Calculated properties

Crystal  Method  Ta-Br distance (new bond, first product) [Å]  Mayer bond order (MBO) of the newly formed Ta–Br bond in the first product  q_Ta (Hirshfeld, product 1) [e]  Length of the newly formed H–C bond in the second product [Å]  Mayer bond index for the H-C bond formed in the second product
gas-phase protolysis TaH3Cp2 + HBr → TaH3CpBr + CpH  ωB97X-D3(BJ)  2.45  1.08  0.35  1.11  0.92